DFT results

r2SCAN on r2SCAN+rVV10 geometries run on freestanding HfO2 membrane with (101) faces and 5 cation layers, derived from the monoclinic P21/c polymorph, pristine surface (remark: not checked against measurements) finished: surface energy (mean of both faces) = 1.84 J/m2, energy relative to the bulk monoclinic (P21/c) phase = 937.3 meV per cation, magnitude of the difference between its faces' vacuum levels = 0.73 eV
r2SCAN+rVV10 run on freestanding Hf0.5Zr0.5O2 membrane with (010) faces and 8 cation layers, derived from the centrosymmetric Pbcn polymorph, indexed with a = 4.9 Å, b = 5.7 Å, c = 5.2 Å, alternating Hf/Zr layers, no adsorbates (remark: not checked against measurements) finished: surface energy (mean of both faces) = 1.63 J/m2, energy relative to the bulk monoclinic (P21/c) phase = 459.4 meV per cation, energy of the crystal that it was cut from relative to the bulk monoclinic (P21/c) phase = 131.9 meV per cation, magnitude of the difference between its faces' vacuum levels = 0.48 eV
PBEsol on r2SCAN+rVV10 geometries run on a free-standing (110) film of 8 cation layers cut from polar orthorhombic (Pca21) ZrO2, polar axis c, in-plane lattice relaxed, with areas as cut, bare (remark: not checked against measurements) finished: surface energy (mean of both faces) = 1.51 J/m2, energy relative to the bulk monoclinic (P21/c) phase = 491.5 meV per cation, energy of the crystal that it was cut from relative to the bulk monoclinic (P21/c) phase = 52.3 meV per cation, magnitude of the difference between its faces' vacuum levels = 0.00 eV